Calculated properties

cesium thallium silver chloride (CsTl2AgCl4) [No. 63] by r2SCAN+rVV10 → electron effective mass m* 0.82 m0